At the r²SCAN level, an O atom (bonded to 2 Ga and 1 Zn at 1.83 to 2.07 Å) in amorphous InGaZnO4 (cooled at 270 K/ps) (defect-free, quenched sample 8) (remark: such values missed their lab check; a learned potential made the glass) shows a nuclear quadrupole coupling constant C_Q of ¹⁷O of 3.38 MHz and an electric field gradient asymmetry parameter of 0.81.